Calculated properties

| Crystal | Case | Method | Remark | Result |
|---|---|---|---|---|
| chlorine-passivated silicon (001) surface with 2×1 periodicity | reaction GeH4(g) + Cl* → H* + GeH3Cl(g) (exchange with a surface group; the two bonds swap partners) at a surface Si atom, A = 2.36 nm² per surface cell | RPBE//r²SCAN+rVV10 | not checked against measurements | precursor-state adsorption energy before reaction (negative = bound) 0.12 eV; net reaction energy including product desorption, from separated reactants to separated products 0.03 eV; E_rxn with the gaseous product still adsorbed, relative to the separated reactants 1.03 eV; E_des of the gaseous product -1.00 eV |
| α-cristobalite SiO2(101) with 4.9 Q3 silanols (single Si-OH) per nm² | reaction O-H* + SiMe3(NEt2) → O-SiMe2(NEt2)* + CH4 (first ligand exchange), A = 1.63 nm² per surface cell | r²SCAN+rVV10 | not checked against measurements | precursor-state adsorption energy before reaction (negative = bound) -0.98 eV; net reaction energy including product desorption, from separated reactants to separated products -1.85 eV; energy of the separated products relative to the separated reactants, at the best site found -2.09 eV; E_rxn with the gaseous product still adsorbed, relative to the separated reactants -2.07 eV; E_des of the gaseous product 0.22 eV |